We ran a calculation of effective masses (r2SCAN on HSE06's structure, without spin-orbit coupling) on SrCdO2 (space group R-3m) and found that its direction-averaged hole mass is 1.33 m0, its electron density-of-states effective mass is 0.29 m0, its m*e along the lightest axis is 0.30 m0, its maximum directional electron effective mass is 0.31 m0, its energy separation to the next conduction band at the CBM is 4.42 eV and its valence-band DOS effective mass is 7.02 m0.
We ran r2SCAN, averaged at 300 K on InSnSeBr (space group Pmn21) and found that its direction-averaged hole mass is 0.40 m0.
When rhombohedral PbSr3O4 (space group No. 160) is calculated with r2SCAN, averaged at 300 K, the direction-averaged hole mass is 0.37 m0.
We ran r2SCAN+rVV10, averaged at 300 K on orthorhombic AgNa3S2 (space group No. 72) and found that its direction-averaged hole mass is 1.50 m0.
When hexagonal MoTeS (space group No. 186) is calculated with a calculation of effective masses (r2SCAN on HSE06+D3's structure, without spin-orbit coupling), the direction-averaged hole mass is 0.85 m0, the electron density-of-states effective mass is 1.68 m0, the m*e along the lightest axis is 0.47 m0, the maximum directional electron effective mass is 0.53 m0, the energy separation to the next conduction band at the CBM is 0.77 eV and the valence-band DOS effective mass is 0.97 m0.
We ran r2SCAN+rVV10, averaged at 300 K on hexagonal NbAgS2 (space group No. 194) and found that its direction-averaged hole mass is 1.44 m0.
We ran r2SCAN, averaged at 300 K on tetragonal CrTlF4 (space group No. 123) and found that its direction-averaged hole mass is 13.50 m0.
We ran r2SCAN, averaged at 300 K on tetragonal Tl4GeO4 (space group No. 88) and found that its direction-averaged hole mass is 1.30 m0.
We ran r2SCAN, averaged at 300 K on spinel Sn3N4 (space group Fd-3m) and found that its direction-averaged hole mass is 2.33 m0.
We ran r2SCAN, averaged at 300 K on tetragonal AlCd4PS4 (space group No. 82) and found that its direction-averaged hole mass is 1.77 m0.
When TlAuO2 (space group Cmcm) is calculated with r2SCAN, averaged at 300 K, the direction-averaged hole mass is 2.77 m0.
We ran r2SCAN, averaged at 300 K on α-tellurium(IV) oxide and found that its direction-averaged hole mass is 2.38 m0.